Simulation summary

At the r²SCAN level, ordered Ga<sub>0.2</sub>Al<sub>0.8</sub>P [Imm2] shows an average vibrational frequency of the gallium atoms of 176 cm⁻¹, an average vibrational frequency of the aluminum atoms of 312 cm⁻¹ and an average vibrational frequency of the phosphorus atoms of 309 cm⁻¹.
According to r2SCAN+rVV10, PdB2S4O16 [P-1] has an average vibrational frequency of the palladium atoms of 188 cm⁻¹, an average vibrational frequency of the boron atoms of 819 cm⁻¹, an average vibrational frequency of the sulfur atoms of 681 cm⁻¹ and an average vibrational frequency of the oxygen atoms of 554 cm⁻¹.
According to r²SCAN, GdO2 [C2/m] has an average vibrational frequency of the gadolinium atoms of 142 cm⁻¹ and an average vibrational frequency of the oxygen atoms of 401 cm⁻¹.
At the r²SCAN level, SrPuO4 [C2/m] shows an average vibrational frequency of the strontium atoms of 154 cm⁻¹, an average vibrational frequency of the plutonium atoms of 152 cm⁻¹ and an average vibrational frequency of the oxygen atoms of 394 cm⁻¹.
According to r2SCAN+rVV10, TmTlS<sub>2</sub> [R-3m] has an average vibrational frequency of the thallium atoms of 44 cm⁻¹, an average vibrational frequency of the thulium atoms of 106 cm⁻¹ and an average vibrational frequency of the sulfur atoms of 223 cm⁻¹.
At the r²SCAN level, K<sub>3</sub>GdB<sub>6</sub>H<sub>24</sub> [P2<sub>1</sub>/c] shows an average vibrational frequency of the potassium atoms of 88 cm⁻¹, an average vibrational frequency of the gadolinium atoms of 99 cm⁻¹, an average vibrational frequency of the boron atoms of 563 cm⁻¹ and an average vibrational frequency of the hydrogen atoms of 1301 cm⁻¹.
According to r²SCAN, Sr2Cu2CoO2Se2 [I4/mmm] has an average vibrational frequency of the strontium atoms of 134 cm⁻¹, an average vibrational frequency of the copper atoms of 89 cm⁻¹, an average vibrational frequency of the cobalt atoms of 184 cm⁻¹, an average vibrational frequency of the oxygen atoms of 345 cm⁻¹ and an average vibrational frequency of the selenium atoms of 138 cm⁻¹.
At the r²SCAN level, trippkeite CuAs<sub>2</sub>O<sub>4</sub> shows an average vibrational frequency of the copper atoms of 211 cm⁻¹, an average vibrational frequency of the arsenic atoms of 223 cm⁻¹ and an average vibrational frequency of the oxygen atoms of 431 cm⁻¹.
At the r²SCAN level, CsCl-type GaNi shows an average vibrational frequency of the nickel atoms of 144 cm⁻¹ and an average vibrational frequency of the gallium atoms of 172 cm⁻¹.
At the r²SCAN level, La3NiPd2Sn3 [P-62m] shows an average vibrational frequency of the lanthanum atoms of 104 cm⁻¹, an average vibrational frequency of the nickel atoms of 133 cm⁻¹, an average vibrational frequency of the palladium atoms of 88 cm⁻¹ and an average vibrational frequency of the tin atoms of 115 cm⁻¹.
At the r2SCAN+U level, FeCuYBaO<sub>5</sub> [P4mm] shows an average vibrational frequency of the barium atoms of 103 cm⁻¹, an average vibrational frequency of the yttrium atoms of 173 cm⁻¹, an average vibrational frequency of the copper atoms of 220 cm⁻¹, an average vibrational frequency of the iron atoms of 268 cm⁻¹ and an average vibrational frequency of the oxygen atoms of 382 cm⁻¹.
According to r2SCAN+rVV10, Ge<sub>5</sub>F<sub>12</sub> [P2<sub>1</sub>/c] has an average vibrational frequency of the germanium atoms of 186 cm⁻¹ and an average vibrational frequency of the fluorine atoms of 288 cm⁻¹.
According to r²SCAN, Ir<sub>2</sub>Si [Pnma] has an average vibrational frequency of the iridium atoms of 137 cm⁻¹ and an average vibrational frequency of the silicon atoms of 322 cm⁻¹.
According to r²SCAN, RuZnMg<sub>2</sub>O<sub>6</sub> [R3] has an average vibrational frequency of the magnesium atoms of 314 cm⁻¹, an average vibrational frequency of the zinc atoms of 165 cm⁻¹, an average vibrational frequency of the ruthenium atoms of 259 cm⁻¹ and an average vibrational frequency of the oxygen atoms of 427 cm⁻¹.
According to r²SCAN, Cr<sub>5</sub>RbSe<sub>8</sub> [C2/m] has an average vibrational frequency of the rubidium atoms of 58 cm⁻¹, an average vibrational frequency of the chromium atoms of 217 cm⁻¹ and an average vibrational frequency of the selenium atoms of 152 cm⁻¹.
At the r²SCAN level, IrLaGe [I4<sub>1</sub>md] shows an average vibrational frequency of the lanthanum atoms of 91 cm⁻¹, an average vibrational frequency of the iridium atoms of 94 cm⁻¹ and an average vibrational frequency of the germanium atoms of 179 cm⁻¹.
According to r²SCAN, Ba<sub>6</sub>O<sub>5</sub>F [C2/m] has an average vibrational frequency of the barium atoms of 96 cm⁻¹, an average vibrational frequency of the oxygen atoms of 230 cm⁻¹ and an average vibrational frequency of the fluorine atoms of 184 cm⁻¹.
According to r²SCAN, NiSi<sub>3</sub>P<sub>4</sub> [I-42m] has an average vibrational frequency of the nickel atoms of 211 cm⁻¹, an average vibrational frequency of the silicon atoms of 344 cm⁻¹ and an average vibrational frequency of the phosphorus atoms of 334 cm⁻¹.
At the r²SCAN level, CuCaP [P6<sub>3</sub>/mmc] shows an average phonon frequency of 195 cm⁻¹, a Debye temperature from the mean phonon frequency of 374 K, a largest phonon band gap of 16 cm⁻¹, an energy of zero-point lattice vibrations of 36.2 meV atom⁻¹ and a c<sub>V</sub>(298 K) of 0.512 J/g·K.
According to r²SCAN, YbGa [Pm-3m] has an average vibrational frequency of the ytterbium atoms of 78 cm⁻¹ and an average vibrational frequency of the gallium atoms of 117 cm⁻¹.
At the r²SCAN level, CuP<sub>2</sub> [P2<sub>1</sub>/c] shows an average vibrational frequency of the copper atoms of 138 cm⁻¹ and an average vibrational frequency of the phosphorus atoms of 321 cm⁻¹.
According to r²SCAN, Ga<sub>2</sub>Cr<sub>5</sub>Ti [P-4m2] has an average vibrational frequency of the titanium atoms of 212 cm⁻¹, an average vibrational frequency of the chromium atoms of 191 cm⁻¹ and an average vibrational frequency of the gallium atoms of 176 cm⁻¹.
According to r²SCAN, PbRe2O8 [P31m] has an average vibrational frequency of the lead atoms of 65 cm⁻¹, an average vibrational frequency of the rhenium atoms of 192 cm⁻¹ and an average vibrational frequency of the oxygen atoms of 451 cm⁻¹.
According to r2SCAN+rVV10, ZrCa<sub>2</sub>Se<sub>4</sub> [Pbam] has an average vibrational frequency of the calcium atoms of 166 cm⁻¹, an average vibrational frequency of the zirconium atoms of 135 cm⁻¹ and an average vibrational frequency of the selenium atoms of 137 cm⁻¹.
At the r2SCAN+rVV10 level, orthorhombic BaCaMgSb2 [Cmc21] shows an average vibrational frequency of the barium atoms of 76 cm⁻¹, an average vibrational frequency of the calcium atoms of 161 cm⁻¹, an average vibrational frequency of the magnesium atoms of 217 cm⁻¹ and an average vibrational frequency of the antimony atoms of 99 cm⁻¹.
According to r2SCAN+rVV10, In<sub>3</sub>AgSb<sub>2</sub>Te<sub>2</sub> [P-4m2] has an average phonon frequency of 110 cm⁻¹, a Debye temperature from the mean phonon frequency of 211 K, a largest phonon band gap of 0 cm⁻¹, an energy of zero-point lattice vibrations of 20.4 meV atom⁻¹ and a c<sub>V</sub>(298 K) of 0.204 J/g·K.
According to r²SCAN, YGd<sub>3</sub>O<sub>6</sub> [R-3] has an average vibrational frequency of the gadolinium atoms of 143 cm⁻¹, an average vibrational frequency of the yttrium atoms of 203 cm⁻¹ and an average vibrational frequency of the oxygen atoms of 386 cm⁻¹.
At the r2SCAN+rVV10 level, K8TiAs4 [Fd-3m] shows an average vibrational frequency of the potassium atoms of 108 cm⁻¹, an average vibrational frequency of the titanium atoms of 225 cm⁻¹ and an average vibrational frequency of the arsenic atoms of 116 cm⁻¹.
According to r2SCAN+U, TiFeLaCaO<sub>6</sub> [Pc] has an average vibrational frequency of the calcium atoms of 195 cm⁻¹, an average vibrational frequency of the lanthanum atoms of 128 cm⁻¹, an average vibrational frequency of the iron atoms of 251 cm⁻¹, an average vibrational frequency of the titanium atoms of 315 cm⁻¹ and an average vibrational frequency of the oxygen atoms of 396 cm⁻¹.
According to r²SCAN, La4SiO8 [Pnma] has an average vibrational frequency of the lanthanum atoms of 141 cm⁻¹, an average vibrational frequency of the silicon atoms of 563 cm⁻¹ and an average vibrational frequency of the oxygen atoms of 394 cm⁻¹.
According to r²SCAN, delta-AuSn [P63/mmc] has an average vibrational frequency of the gold atoms of 76 cm⁻¹ and an average vibrational frequency of the tin atoms of 99 cm⁻¹.
At the r²SCAN level, κ-Ga<sub>2</sub>O<sub>3</sub> [Pna2<sub>1</sub>] shows an average vibrational frequency of the gallium atoms of 239 cm⁻¹ and an average vibrational frequency of the oxygen atoms of 486 cm⁻¹.